Calculated properties

r²SCAN+rVV10 gives a 5-atom Rh nanocluster on Ru(0001) with O occupying 25% of the hcp hollows in a (2×2) superstructure (most favorable adsorption geometry found, cluster unreacted with the surface) (remark: this method missed its lab check; a larger cell may hold a lower, longer shape; rests on an intact structure that is metastable against reacting with the surface; the program warned about an electronic state; the slab's magnetism may be an artefact) an E_(N−1) + E_1 − E_N (adsorbed clusters and isolated adatom) of 0.94 eV.

ωB97M-V/C-PCM//B3LYP-D4 gives the aqueous reaction Si(NH2)2F-NHSiH3 + HF2⁻ (Si–N scission, SiN_x cluster model) (associative pathway, second alternative to the lowest one located, 4 additional explicit waters, etchant concentration 1 mol/L) (remark: this method missed its lab check; ωB97M-V's Si-N barriers are far below those from measured etch rates) a Gibbs free energy barrier at 25 °C (largest rise from the reactants or any preceding minimum) of 54.6 kJ/mol.

PBE0-D3(BJ)//ωB97X-D3(BJ) predicts that gaseous SiCl3(O2CH) (name: trichloro(formato)silane) (remark: not checked against measurements) has a vertical ionization potential of 11.06 eV, an adiabatic ionization energy (AIE) of 10.36 eV, an EA_adiab of 0.89 eV and an E(neutral) − E(anion) at the anion's equilibrium geometry of 3.20 eV.

r²SCAN predicts that Pca2_1 Hf0.5Zr0.5O2:(La,Ga) with 6.25% La and 6.25% Ga on the cation sublattice and 3.12% charge-compensating V_O on the O sublattice (zero pressure, one Hf14Zr14La2Ga2O62 SQS) (remark: not checked against measurements) has a K_VRH of 189 GPa and a Hill shear modulus, G_H of 91 GPa.

HSE predicts that C_i–B_C in 4H-CSi (4H polytype, charge 0, spin 1/2, on the quasi-cubic site of C, about Cs symmetry, nucleus: Si with 4 C at 1.91 to 1.94 Å, 2.49 Å from the atom with the most spin) (remark: this charge is never the stable one; the isotropic part lacks core polarization) has a ²⁹Si HFC A_xx (principal value of smallest magnitude) of 4.37 MHz, a ²⁹Si hyperfine parameter A_2 (principal values ordered by magnitude) of 12.8 MHz and a largest-magnitude principal value of the ²⁹Si hyperfine tensor of 12.9 MHz.

scalar-relativistic ωB97M-V gives the isolated neutral Cl–Os diatomic system (lowest-energy state found, with respect to the isolated atoms) (remark: not checked against measurements; lacks spin-orbit coupling, which matters here) an interaction potential at an internuclear distance of 1 Å of 130.8 eV, an interaction potential at an internuclear distance of 1.1 Å of 81.50 eV, an interaction potential at an internuclear distance of 1.2 Å of 50.40 eV, an interaction potential at an internuclear distance of 1.3 Å of 30.85 eV, an interaction potential at an internuclear distance of 1.4 Å of 18.36 eV and an interaction potential at an internuclear distance of 1.5 Å of 10.14 eV.

r²SCAN with HSE06 band edges + a polaron self-interaction correction predicts that Be on In's site in ZnInGaO4 (R3m) (in the growth that favours it most, with chemical potentials relative to the elements of -4.85 eV for Be and -2.98 eV for In) (remark: not checked against measurements) has a defect formation energy ΔH_D,q (q = 0, E_F = E_V) of 3.80 eV.

LAK on r²SCAN geometries predicts that a Zn atom (bonded to 5 O at 1.99 to 2.49 Å) in amorphous In-Ga-Zn oxide (In:Ga:Zn = 2:1:3) (defect-free, quenched sample 1) (remark: such values missed their lab check; a learned potential made the glass) has a ⁶⁷Zn quadrupole coupling C_Q (eQV_zz/h) of -20.7 MHz.

r²SCAN+rVV10 gives isolated Hf adatom on an unsupported 1T-PtSe2 monolayer a stable defect charge q (E_F = midgap) of 0.00 e.

RPBE//r²SCAN+rVV10 predicts that the reaction In(hfac)2* + Hhfac(g) → In(hfac)3* + H* (on O) at a top In atom (originally bonded to 5 O) on (111)-oriented bixbyite In2O3 with a clean surface (1.78 nm² surface cell) (remark: not checked against measurements; a state may be metastable; crowded by its periodic images) has a reaction energy of ligand uptake of 0.24 eV.

PBE0-D3(BJ)//ωB97X-D3(BJ) predicts that dissociative electron capture by gaseous SeO2Cl2 to give SeOCl2⁻ and atomic oxygen (remark: not checked against measurements) has a thermodynamic threshold (T = 0 K) of -0.70 eV.

ωB97M(2)//PBE0-D3(BJ) gives the gas-phase reaction GaMe2(iPr) → GaMe2 + iPr (remark: not checked against measurements) a bond dissociation enthalpy, ΔH_298 of 283.9 kJ/mol.

r²SCAN ΔSCF on r²SCAN+rVV10 geometries gives an O atom (in Cl3H2HfO3Zr; bonded to H and Hf; accepting an H bond from O) of the adsorbed product of the step Hf-O-H* + ZrCl4 → Hf-O-ZrCl3* + HCl (earlier: HfCl4 binds at O-H and loses Cl as HCl, then H2O replaces the grafted group's Cl with OH, releasing HCl (three times)) on α-cristobalite SiO2(101) with 4.9 Q³ silanols/nm² (adsorbate coverage of 0.61 per nm²) (remark: its lab check passed, but had no case like this; the product may have lower forms) an E_B(O 1s) (adsorbate-free surface E_vac = 0, calibrated to one experimental line) of 538.19 eV, a ΔBE(O 1s) vs. the substrate peak of 0.22 eV, an O 1s XPS shift due to initial-state effects, measured from the substrate's own peak of 0.28 eV and a ΔBE_final(O 1s) vs. substrate peak of -0.06 eV.

RPBE//r²SCAN+rVV10 predicts that the reaction Al* + 3 F* + 3 Hhfac(g) → Al vacancy + Al(hfac)3(g) + 3 HF(g) at a top Al atom (originally bonded to 4 F and 2 O) on a-AlOF (reconstructed surface, 1.39 nm² cell) (remark: r2SCAN+rVV10 missed its lab check on which materials etch; one site of one small amorphous model) has an overall reaction energy, normalised to the number of atoms removed of 2.58 eV.

r²SCAN gives tetragonal Hf0.5Zr0.5O2 (P42/nmc) whose cation sites are 12.5% Gd and 6.25% Ce and whose O sites are 3.12% vacant for charge compensation (zero pressure, one Hf13Zr13Gd4Ce2O62 SQS) (remark: the same calculation in r2SCAN+rVV10 missed its lab check; the polar phase is strongly distorted; a more distorted form of the stress-free polar phase is lower; the tetragonal cell is distorted, and is tetragonal only on average; nearer to cubic than to tetragonal) an energy difference from the polar Pca2_1 phase, E − E(Pca2_1) of -34.7 meV per formula unit.

harmonic transition-state theory on r²SCAN+rVV10//rev-vdW-DF2 gives the reaction Ni(tmeda)Cl2* → Ni(CH3N(CH2)CH2CH2N(CH3)CH3)Cl2* + H* on Ni/Si-terminated NiSi(111) (tmeda: tetramethylethylenediamine) (remark: the same calculation in rev-vdW-DF2 missed its lab check on barriers; may be bound too weakly, as this method favours another spin; it probably has a faster way to split) a 200 °C forward rate constant, log10(k/s⁻¹) of -4.8, a 300 °C forward rate constant, log10(k/s⁻¹) of -1.8, a 400 °C forward rate constant, log10(k/s⁻¹) of 0.2, a log₁₀(k_−1/s⁻¹), reverse step, per site with θ = 1 for each reacting adsorbate, T = 300 °C of -15.5 and a log10 of the reaction probability per incident gas molecule at 300 °C of -0.4.

r²SCAN+rVV10 gives monolayer Ga2S3 in the α-In2Se3 structure (in a form with sixfold metals and the middle anion centred (AbCaB), on the polar form's lattice) (remark: not checked against measurements) a relative energy (polar phase set to zero) of 437.73 meV per 5-atom cell.

r²SCAN+rVV10 predicts that the reaction [C5H7O2]* + Ru(tmm)(CO)3 → [C5H7O2]Ru(tmm)(CO)2* + CO (Ru(tmm)(CO)3 = tricarbonyl(trimethylenemethane)ruthenium) at a full inhibitor layer of acetylacetone (enol) (bound by Hacac → C5H7O2* + ½ H2; 3.4 per nm²), less one molecule per cell, on TiN(100) (clean surface) (1.78 nm² supercell) (remark: not checked against measurements; a structure isn't fully relaxed; from a constrained structure, not a true saddle) has a transition-state level, with the zero of energy at the separated reactants of 1.93 eV.

ωB97M-V//ωB97X-D3(BJ) gives gaseous WI2 (name: tungsten diiodide) a spin degeneracy of the electronic ground state of 5.

r²SCAN-D4//ωB97X-D3(BJ) predicts that the gas-phase dissociative electron attachment e⁻ + Si(NMe2)(OH) → Si(NMe2)⁻ + OH (remark: not checked against measurements; a ground state's spin is unsure) has a thermodynamic threshold (T = 0 K) of 4.67 eV.

ωB97M-V//PBE0-D3(BJ) predicts that the gas-phase reaction Ga(NMe2)2(OiPr) → Ga(NMe2)(OiPr) + NMe2 (remark: not checked against measurements) has a bond dissociation enthalpy, ΔH_298 of 300.5 kJ/mol, a reaction Gibbs energy, Δ_rG, at T = 298 K and p = 1 bar of 244 kJ/mol, a reaction Gibbs energy, Δ_rG, at T = 500 K and p = 1 bar of 205 kJ/mol and a reaction Gibbs energy, Δ_rG, at T = 700 K and p = 1 bar of 167 kJ/mol.

ωB97M-V//ωB97X-D3(BJ) gives the gas-phase dissociation PtMe(cod)⁻ (rearranged) → Pt(cod) + CH3⁻ (cod: 1,5-cyclooctadiene) (remark: not checked against measurements) a 0 K dissociation energy of 3.87 eV.

r²SCAN predicts that the threading edge (a-type) dislocation in ZnO (P63mc) (Burgers vector 1/3⟨11-20⟩, line along [0001], glide plane (1-100), core structure: 8 ring, dipole array with cores 18 Å apart) (remark: the same calculation in HSE06 missed its lab check) has an E_HOMO − E_VBM(bulk), with bulk E_g = 1.26 eV of 0.18 eV and a lowest unoccupied level relative to the bulk VBM (bulk band gap 1.26 eV) of 1.18 eV.

r²SCAN+rVV10 gives a free-standing (101) slab of tetragonal (P42/nmc) HfO2 with 5 cation layers (reference cell for hkl: 3.6 × 3.6 × 5.2 Å, adsorbate loading per face: 4 HF per 45 Å²) (remark: not checked against measurements; it may have no barrier to the lower form; sensitive to the arrangement of H; only metastable) an average Bader charge per cation in cation layer 1 from the higher-E_vac surface of 2.69 e, an average Bader charge per cation in cation layer 2 from the higher-E_vac surface of 2.67 e, an average Bader charge per cation in cation layer 3 from the higher-E_vac surface of 2.68 e, an average Bader charge per cation in cation layer 4 from the higher-E_vac surface of 2.67 e and an average Bader charge per cation in cation layer 5 from the higher-E_vac surface of 2.69 e.